At the DFT-r2SCAN level, zincblende MgSe (+3% (110) biaxial strain, out-of-plane dimension fixed) shows a ΔE vs. the undeformed cell of 16.01 meV/atom and an avg. in-plane stress (+ = tension) of 3.114 GPa.
According to DFT-PBEsol, half-Heusler IrSbZr ((001)-plane biaxial strain: -3.6%) has a ΔE vs. the undeformed cell of 48.09 meV/atom and an avg. in-plane stress (+ = tension) of -10.43 GPa.